{"compound": "dimolybdenum carbide (Mo₂C)", "space_group": "Pbcn", "system": "ζ-Fe₂N type, a < c < b, shear system (010)[001] with the other five stress components relaxed", "method": "r²SCAN", "remark": "past the first instability in r2SCAN", "d(Mo–C) of the most stretched bond at shear strain γ = 21% [angstrom]": 2.273, "d(Mo–C) of the most stretched bond at shear strain γ = 21.9% [angstrom]": 2.276}